Relaxed structures from a DFT study of interstitial Ga at the Frank partial of interstitial type in Si (Fd-3m)

They can include metastable forms and reference structures, such as a clean host or a free molecule. Learned potentials proposed many of the starting structures, and made any amorphous part.

The defect in the dipole's cell (GaSi624, charge -1), relaxed in r2SCAN:
625
Lattice="20.0514 -20.3168 -0.0005 20.2121 20.3168 -0.0013 0 0 15.3992" pbc="T T T"
Si 25.356 -12.408 0.021
Si 18.642 -9.77 0.015
Si 20.887 -9.035 0.039
Si 14.15 -6.737 0.038
Si 23.341 5.926 0.05
Si 25.564 6.835 0.005
Si 18.806 9.02 0.036
Si 21.053 9.775 0.009
Si 14.338 12.39 0.027
Si 25.371 -10.069 0.061
Si 27.658 -9.547 0.108
Si 27.653 -7.17 0.128
Si 20.904 -6.691 0.081
Si 29.925 -6.611 0.144
Si 23.176 -6.03 0.106
Si 16.383 -5.883 0.065
Si 23.203 -3.671 0.147
Si 16.394 -3.508 0.118
Si 11.804 -2.804 0.117
Si 18.671 -2.735 0.13
Si 21.047 2.75 0.116
Si 23.32 3.542 0.096
Si 16.463 3.6 0.137
Si 16.506 5.976 0.098
Si 9.782 6.548 0.134
Si 18.785 6.668 0.073
Si 12.049 7.125 0.122
Si 12.047 9.502 0.108
Si 14.328 10.046 0.061
Si 29.939 -4.231 0.197
Si 25.474 -3.002 0.183
Si 18.723 -0.365 0.194
Si 20.999 0.376 0.197
Si 14.175 2.889 0.167
Si 9.76 4.154 0.177
Si 25.423 -0.623 0.325
Si 14.181 0.471 0.28
Si 11.918 -0.293 0.425
Si 27.704 -0.329 0.621
Ga 28.665 1.745 1.306
Si 8.292 -1.331 1.468
Si 31.258 1.389 1.53
Si 6.004 -1.131 1.592
Si 5.944 1.129 1.649
Si 33.589 1.155 1.599
Si 35.808 -1.935 1.744
Si 33.691 -1.11 1.679
Si 3.832 1.954 1.736
Si 37.786 1.979 1.736
Si 22.072 18.355 1.729
Si 19.923 19.161 1.75
Si 19.723 -19.146 1.75
Si 17.552 -15.996 1.832
Si 6.383 -4.753 1.835
Si 8.504 -3.624 1.836
Si 31.212 3.732 1.818
Si 33.33 4.837 1.827
Si 22.123 16.015 1.83
Si 24.114 -16.065 1.868
Si 19.748 -15.21 1.852
Si 26.443 -13.263 1.946
Si 13.105 -13.156 1.857
Si 19.748 -12.88 1.895
Si 15.281 -12.205 1.884
Si 21.983 -12.16 1.919
Si 15.285 -9.85 1.921
Si 10.819 -9.534 1.884
Si 17.51 -9.009 1.945
Si 10.862 -7.165 1.883
Si 33.326 -4.746 1.909
Si 35.615 -4.241 1.875
Si 6.36 4.731 1.898
Si 28.859 7.287 1.871
Si 22.203 9.039 1.937
Si 28.893 9.648 1.885
Si 24.427 9.911 1.91
Si 17.706 12.154 1.92
Si 24.431 12.265 1.877
Si 19.939 12.887 1.893
Si 26.616 13.24 1.857
Si 19.929 15.219 1.853
Si 28.744 -10.462 2.038
Si 22.002 -9.828 1.962
Si 24.279 -9.215 1.991
Si 24.295 -6.859 2.03
Si 17.525 -6.649 1.988
Si 12.986 -6.012 1.968
Si 19.785 -5.885 2.01
Si 12.974 -3.581 2.034
Si 24.494 2.769 2.007
Si 19.898 3.529 2.041
Si 26.683 3.796 1.981
Si 19.93 5.894 2
Si 13.117 6.195 2.05
Si 26.704 6.173 1.964
Si 22.191 6.675 1.975
Si 15.397 6.82 2.021
Si 8.697 7.479 2.045
Si 15.417 9.183 1.987
Si 17.69 9.817 1.958
Si 10.964 10.41 2.039
Si 13.254 13.244 1.953
Si 31.01 -7.536 2.057
Si 26.578 -6.26 2.063
Si 26.607 -3.867 2.103
Si 19.819 -3.519 2.053
Si 22.105 -2.799 2.074
Si 15.236 -2.731 2.05
Si 22.134 -0.412 2.134
Si 17.58 0.422 2.125
Si 17.609 2.798 2.065
Si 10.797 3.15 2.136
Si 13.078 3.791 2.083
Si 28.925 -3.384 2.231
Si 15.313 -0.338 2.178
Si 24.4 0.346 2.2
Si 10.878 0.716 2.426
Si 28.808 -1.058 2.603
Si 8.821 -0.064 3.331
Si 30.817 0.02 3.361
Si 5.024 -1.918 3.539
Si 34.6 1.945 3.536
Si 32.514 -1.61 3.609
Si 2.867 -1.154 3.643
Si 36.762 1.176 3.644
Si 7.145 1.597 3.569
Si 20.74 -18.345 3.678
Si 36.818 -1.139 3.667
Si 2.829 1.157 3.66
Si 27.987 2.747 3.745
Si 29.962 4.217 3.747
Si 34.506 4.241 3.745
Si 18.907 18.359 3.678
Si 20.824 -16.005 3.773
Si 23.042 -15.272 3.796
Si 16.463 -15.226 3.764
Si 23.074 -12.961 3.841
Si 16.432 -12.903 3.805
Si 18.643 -12.103 3.825
Si 11.967 -10.204 3.806
Si 14.124 -9.146 3.848
Si 7.575 -7.672 3.793
Si 9.712 -6.517 3.799
Si 5.177 -4.206 3.751
Si 9.729 -4.133 3.786
Si 32.246 -3.904 3.839
Si 7.446 3.878 3.819
Si 30.01 6.596 3.773
Si 32.134 7.755 3.78
Si 27.744 10.287 3.812
Si 21.051 12.116 3.821
Si 23.261 12.933 3.8
Si 16.614 12.957 3.843
Si 16.636 15.273 3.8
Si 23.22 15.253 3.761
Si 18.85 16.016 3.773
Si 25.355 -12.412 3.873
Si 25.371 -10.073 3.914
Si 18.648 -9.763 3.867
Si 20.895 -9.022 3.89
Si 14.141 -6.758 3.889
Si 20.919 -6.674 3.932
Si 16.375 -5.893 3.917
Si 23.341 3.529 3.943
Si 23.347 5.918 3.901
Si 16.506 5.976 3.948
Si 18.785 6.668 3.923
Si 25.562 6.851 3.892
Si 18.805 9.02 3.885
Si 25.578 9.231 3.852
Si 21.052 9.775 3.859
Si 14.328 10.045 3.913
Si 14.339 12.388 3.879
Si 27.657 -9.554 3.963
Si 27.658 -7.18 3.986
Si 29.94 -6.663 4.029
Si 23.196 -5.998 3.956
Si 23.237 -3.625 3.995
Si 16.389 -3.515 3.969
Si 25.519 -2.934 4.026
Si 11.803 -2.803 3.969
Si 18.666 -2.739 3.981
Si 18.717 -0.367 4.044
Si 20.991 0.374 4.046
Si 21.058 2.749 3.967
Si 14.175 2.889 4.017
Si 16.463 3.6 3.987
Si 9.761 4.154 4.027
Si 9.783 6.548 3.985
Si 12.05 7.123 3.973
Si 12.048 9.5 3.962
Si 29.962 -4.304 4.111
Si 25.512 -0.524 4.149
Si 14.181 0.471 4.13
Si 11.919 -0.293 4.275
Si 27.778 0.172 4.34
Si 8.29 -1.33 5.319
Si 31.338 1.337 5.333
Si 6.003 -1.129 5.442
Si 33.632 1.149 5.449
Si 33.721 -1.115 5.524
Si 5.943 1.13 5.499
Si 19.72 -19.144 5.597
Si 35.83 -1.946 5.597
Si 3.83 1.954 5.587
Si 37.782 1.98 5.578
Si 22.069 18.359 5.577
Si 19.92 19.162 5.599
Si 24.115 -16.066 5.718
Si 17.555 -15.994 5.683
Si 19.75 -15.207 5.702
Si 13.078 -13.2 5.702
Si 19.753 -12.876 5.745
Si 15.262 -12.227 5.731
Si 10.814 -9.556 5.729
Si 10.862 -7.179 5.73
Si 6.381 -4.749 5.687
Si 35.622 -4.249 5.727
Si 8.502 -3.622 5.686
Si 26.784 3.542 5.744
Si 31.175 3.654 5.65
Si 6.361 4.73 5.748
Si 33.297 4.787 5.675
Si 28.85 7.225 5.707
Si 28.897 9.605 5.724
Si 24.426 12.272 5.734
Si 19.937 12.887 5.742
Si 26.611 13.245 5.71
Si 19.929 15.22 5.701
Si 22.12 16.02 5.678
Si 26.443 -13.264 5.797
Si 21.988 -12.153 5.769
Si 15.274 -9.869 5.769
Si 22.01 -9.819 5.812
Si 24.286 -9.2 5.84
Si 17.503 -9.019 5.795
Si 17.521 -6.657 5.837
Si 12.982 -6.02 5.816
Si 33.332 -4.747 5.764
Si 26.752 6.02 5.762
Si 22.191 6.669 5.823
Si 22.201 9.035 5.786
Si 15.417 9.182 5.839
Si 17.69 9.817 5.808
Si 24.419 9.919 5.769
Si 17.705 12.153 5.769
Si 13.257 13.242 5.809
Si 28.746 -10.465 5.891
Si 31.018 -7.557 5.933
Si 24.308 -6.839 5.878
Si 26.59 -6.23 5.908
Si 19.783 -5.888 5.859
Si 26.623 -3.825 5.946
Si 12.972 -3.587 5.883
Si 19.818 -3.524 5.902
Si 22.105 -2.799 5.921
Si 15.234 -2.733 5.9
Si 24.501 2.728 5.866
Si 17.61 2.796 5.914
Si 19.9 3.527 5.889
Si 13.079 3.79 5.933
Si 19.928 5.892 5.85
Si 13.118 6.193 5.9
Si 15.397 6.819 5.871
Si 8.697 7.477 5.896
Si 10.969 10.396 5.904
Si 28.909 -3.224 6.03
Si 22.13 -0.421 5.977
Si 15.312 -0.34 6.028
Si 24.394 0.333 6.029
Si 17.578 0.421 5.976
Si 10.798 3.15 5.986
Si 28.815 -0.798 6.327
Si 10.879 0.716 6.276
Si 8.821 -0.062 7.18
Si 30.845 0.071 7.208
Si 5.021 -1.913 7.389
Si 32.523 -1.589 7.446
Si 7.144 1.597 7.419
Si 34.62 1.938 7.396
Si 20.737 -18.343 7.528
Si 2.863 -1.153 7.494
Si 36.826 -1.141 7.521
Si 2.825 1.158 7.51
Si 36.778 1.173 7.497
Si 18.913 18.357 7.532
Si 20.827 -16.003 7.622
Si 23.045 -15.269 7.645
Si 16.458 -15.227 7.611
Si 9.709 -6.527 7.643
Si 5.173 -4.199 7.599
Si 9.727 -4.139 7.633
Si 29.966 4.167 7.607
Si 34.501 4.233 7.592
Si 29.989 6.564 7.627
Si 32.122 7.73 7.63
Si 27.745 10.262 7.646
Si 27.786 12.627 7.633
Si 23.253 12.947 7.646
Si 23.215 15.263 7.609
Si 18.854 16.014 7.625
Si 23.079 -12.957 7.69
Si 16.429 -12.905 7.651
Si 25.359 -12.405 7.722
Si 18.642 -12.101 7.672
Si 11.957 -10.222 7.654
Si 18.651 -9.761 7.715
Si 14.118 -9.158 7.696
Si 20.899 -9.016 7.739
Si 14.137 -6.766 7.737
Si 32.244 -3.881 7.681
Si 27.901 2.807 7.749
Si 7.446 3.877 7.67
Si 23.35 5.905 7.744
Si 25.59 6.774 7.692
Si 18.803 9.019 7.735
Si 25.59 9.178 7.675
Si 21.049 9.774 7.707
Si 21.049 12.117 7.67
Si 14.342 12.388 7.732
Si 16.617 12.955 7.695
Si 16.641 15.27 7.653
Si 25.376 -10.063 7.762
Si 27.662 -9.54 7.81
Si 27.66 -7.159 7.831
Si 20.926 -6.665 7.78
Si 23.206 -5.982 7.805
Si 16.372 -5.898 7.765
Si 23.249 -3.605 7.845
Si 16.388 -3.518 7.817
Si 11.802 -2.807 7.817
Si 18.667 -2.741 7.83
Si 21.057 2.747 7.815
Si 23.341 3.52 7.787
Si 16.464 3.599 7.837
Si 16.505 5.974 7.799
Si 9.783 6.546 7.836
Si 18.784 6.667 7.772
Si 12.052 7.116 7.827
Si 12.051 9.489 7.818
Si 14.329 10.044 7.765
Si 29.929 -6.596 7.859
Si 29.94 -4.203 7.918
Si 25.536 -2.901 7.877
Si 18.719 -0.368 7.893
Si 20.994 0.373 7.893
Si 14.176 2.888 7.867
Si 9.76 4.153 7.877
Si 25.526 -0.476 7.985
Si 14.181 0.47 7.981
Si 11.918 -0.295 8.125
Si 27.789 0.282 8.151
Si 8.29 -1.33 9.165
Si 31.36 1.35 9.198
Si 6.003 -1.129 9.292
Si 5.942 1.13 9.349
Si 33.65 1.151 9.309
Si 35.825 -1.944 9.448
Si 33.714 -1.113 9.379
Si 3.829 1.954 9.436
Si 37.785 1.98 9.435
Si 22.07 18.359 9.432
Si 19.722 -19.144 9.45
Si 17.556 -15.994 9.529
Si 19.752 -15.206 9.55
Si 6.381 -4.75 9.529
Si 8.501 -3.622 9.532
Si 31.182 3.658 9.518
Si 33.302 4.791 9.526
Si 26.611 13.244 9.547
Si 22.12 16.02 9.532
Si 19.921 19.162 9.454
Si 24.116 -16.066 9.567
Si 26.444 -13.263 9.645
Si 13.081 -13.198 9.552
Si 19.755 -12.875 9.592
Si 15.264 -12.226 9.579
Si 21.99 -12.15 9.617
Si 15.275 -9.868 9.618
Si 10.812 -9.56 9.577
Si 17.504 -9.017 9.643
Si 10.858 -7.182 9.577
Si 33.327 -4.736 9.609
Si 35.62 -4.247 9.575
Si 6.362 4.731 9.598
Si 26.727 6.056 9.638
Si 28.845 7.227 9.562
Si 22.202 9.033 9.63
Si 28.89 9.608 9.57
Si 24.421 9.915 9.585
Si 17.707 12.153 9.622
Si 24.427 12.269 9.562
Si 19.938 12.887 9.593
Si 19.93 15.219 9.553
Si 28.746 -10.46 9.737
Si 22.013 -9.816 9.66
Si 24.289 -9.193 9.688
Si 24.312 -6.83 9.726
Si 17.523 -6.656 9.686
Si 12.981 -6.024 9.664
Si 19.786 -5.885 9.708
Si 12.971 -3.589 9.731
Si 15.233 -2.735 9.749
Si 24.485 2.745 9.73
Si 19.901 3.525 9.738
Si 26.745 3.605 9.676
Si 19.93 5.891 9.696
Si 22.194 6.666 9.666
Si 15.397 6.818 9.722
Si 8.698 7.48 9.744
Si 15.418 9.182 9.689
Si 17.69 9.817 9.659
Si 10.965 10.412 9.741
Si 13.254 13.251 9.655
Si 31.01 -7.533 9.757
Si 26.594 -6.216 9.756
Si 26.628 -3.807 9.795
Si 19.82 -3.521 9.751
Si 22.109 -2.794 9.773
Si 22.135 -0.415 9.827
Si 17.58 0.419 9.826
Si 17.61 2.795 9.764
Si 10.797 3.149 9.836
Si 13.079 3.788 9.784
Si 13.119 6.19 9.753
Si 28.906 -3.167 9.869
Si 15.313 -0.342 9.878
Si 24.401 0.346 9.883
Si 10.877 0.715 10.125
Si 28.804 -0.717 10.179
Si 8.821 -0.065 11.03
Si 30.845 0.099 11.081
Si 5.024 -1.918 11.239
Si 32.51 -1.58 11.3
Si 2.868 -1.154 11.346
Si 7.145 1.596 11.269
Si 34.621 1.945 11.26
Si 20.739 -18.344 11.38
Si 5.177 -4.206 11.448
Si 36.818 -1.14 11.374
Si 2.828 1.157 11.361
Si 36.777 1.174 11.352
Si 34.508 4.242 11.443
Si 18.907 18.358 11.384
Si 20.826 -16.004 11.471
Si 23.044 -15.27 11.494
Si 16.465 -15.224 11.458
Si 23.078 -12.958 11.539
Si 16.435 -12.901 11.498
Si 18.647 -12.099 11.52
Si 11.959 -10.213 11.504
Si 14.121 -9.154 11.544
Si 7.572 -7.671 11.477
Si 9.71 -6.518 11.489
Si 9.727 -4.132 11.479
Si 32.241 -3.876 11.531
Si 7.446 3.877 11.519
Si 29.971 4.192 11.467
Si 29.994 6.586 11.481
Si 25.552 6.857 11.53
Si 32.13 7.741 11.479
Si 25.572 9.234 11.511
Si 27.741 10.287 11.487
Si 21.053 12.115 11.518
Si 23.262 12.932 11.492
Si 16.615 12.958 11.545
Si 16.637 15.273 11.503
Si 23.221 15.253 11.457
Si 18.851 16.015 11.474
Si 25.358 -12.406 11.57
Si 25.374 -10.065 11.61
Si 18.652 -9.759 11.563
Si 20.901 -9.015 11.587
Si 14.138 -6.763 11.586
Si 20.926 -6.665 11.629
Si 16.373 -5.896 11.614
Si 27.901 2.84 11.63
Si 23.341 5.92 11.599
Si 16.507 5.975 11.648
Si 18.786 6.667 11.62
Si 18.806 9.019 11.584
Si 21.053 9.773 11.555
Si 14.328 10.048 11.612
Si 14.338 12.392 11.578
Si 27.66 -9.541 11.657
Si 27.656 -7.162 11.676
Si 29.925 -6.598 11.688
Si 23.205 -5.982 11.654
Si 29.938 -4.212 11.74
Si 23.249 -3.606 11.696
Si 16.388 -3.517 11.666
Si 25.535 -2.903 11.731
Si 11.802 -2.804 11.665
Si 18.667 -2.74 11.679
Si 18.724 -0.367 11.744
Si 21.002 0.373 11.748
Si 21.054 2.749 11.67
Si 14.175 2.888 11.717
Si 23.335 3.531 11.653
Si 16.462 3.599 11.685
Si 9.761 4.154 11.726
Si 9.783 6.548 11.684
Si 12.05 7.123 11.673
Si 12.047 9.501 11.66
Si 25.519 -0.477 11.842
Si 14.181 0.47 11.83
Si 11.918 -0.294 11.974
Si 27.766 0.296 12.04
Si 8.292 -1.331 13.017
Si 6.004 -1.131 13.142
Si 31.342 1.383 13.083
Si 33.697 -1.103 13.235
Si 5.943 1.129 13.199
Si 33.633 1.161 13.165
Si 19.722 -19.145 13.301
Si 35.811 -1.938 13.3
Si 3.831 1.954 13.286
Si 37.785 1.98 13.289
Si 22.072 18.355 13.279
Si 19.923 19.161 13.302
Si 24.115 -16.065 13.417
Si 17.556 -15.994 13.38
Si 19.751 -15.207 13.399
Si 13.095 -13.177 13.4
Si 19.752 -12.877 13.442
Si 15.276 -12.217 13.425
Si 10.816 -9.537 13.425
Si 10.859 -7.166 13.424
Si 6.383 -4.752 13.383
Si 35.615 -4.243 13.424
Si 8.503 -3.624 13.384
Si 26.69 3.749 13.444
Si 31.189 3.709 13.384
Si 6.361 4.732 13.447
Si 33.316 4.81 13.376
Si 26.701 6.152 13.446
Si 28.85 7.277 13.405
Si 28.887 9.643 13.412
Si 24.423 9.916 13.45
Si 24.429 12.269 13.422
Si 19.94 12.886 13.442
Si 26.615 13.241 13.403
Si 19.93 15.218 13.402
Si 22.124 16.014 13.379
Si 26.443 -13.262 13.494
Si 21.986 -12.155 13.466
Si 15.28 -9.859 13.466
Si 22.008 -9.822 13.51
Si 24.285 -9.203 13.536
Si 17.507 -9.015 13.491
Si 17.524 -6.653 13.535
Si 12.984 -6.014 13.514
Si 33.324 -4.737 13.458
Si 19.928 5.894 13.548
Si 22.188 6.677 13.521
Si 22.201 9.04 13.483
Si 15.418 9.183 13.537
Si 17.691 9.817 13.508
Si 17.707 12.154 13.47
Si 13.252 13.251 13.503
Si 28.744 -10.46 13.585
Si 31.006 -7.526 13.6
Si 24.304 -6.843 13.575
Si 26.586 -6.233 13.604
Si 19.785 -5.887 13.557
Si 26.622 -3.832 13.643
Si 12.973 -3.582 13.58
Si 19.818 -3.521 13.6
Si 22.105 -2.801 13.624
Si 15.236 -2.732 13.598
Si 17.607 2.797 13.613
Si 24.488 2.751 13.593
Si 19.894 3.529 13.588
Si 13.078 3.79 13.633
Si 13.118 6.194 13.599
Si 15.398 6.82 13.57
Si 8.697 7.481 13.593
Si 10.962 10.417 13.587
Si 28.915 -3.222 13.692
Si 22.144 -0.417 13.685
Si 15.313 -0.339 13.727
Si 17.581 0.421 13.675
Si 10.797 3.15 13.685
Si 24.418 0.335 13.752
Si 28.795 -0.816 14.028
Si 10.878 0.716 13.975
Si 8.822 -0.065 14.88
Si 30.803 0.068 14.915
Si 5.024 -1.918 15.089
Si 7.145 1.596 15.118
Si 34.611 1.945 15.113
Si 20.74 -18.345 15.229
Si 32.491 -1.588 15.153
Si 2.868 -1.156 15.194
Si 36.819 -1.139 15.22
Si 2.828 1.156 15.21
Si 36.769 1.175 15.204
Si 18.907 18.358 15.231
Si 20.824 -16.004 15.321
Si 23.043 -15.27 15.344
Si 16.463 -15.226 15.309
Si 7.576 -7.677 15.334
Si 9.712 -6.52 15.344
Si 5.178 -4.206 15.3
Si 9.729 -4.135 15.332
Si 34.507 4.242 15.296
Si 30.073 4.477 15.317
Si 30.078 6.785 15.326
Si 32.196 7.846 15.329
Si 27.747 10.279 15.35
Si 23.262 12.934 15.347
Si 23.221 15.253 15.31
Si 18.851 16.014 15.323
Si 23.075 -12.959 15.389
Si 16.429 -12.904 15.351
Si 18.64 -12.107 15.371
Si 11.99 -10.14 15.355
Si 14.145 -9.116 15.396
Si 32.239 -3.886 15.384
Si 27.937 3.529 15.374
Si 7.446 3.877 15.369
Si 25.582 9.22 15.377
Si 21.052 12.117 15.37
Si 16.614 12.959 15.393
Si 16.635 15.275 15.352
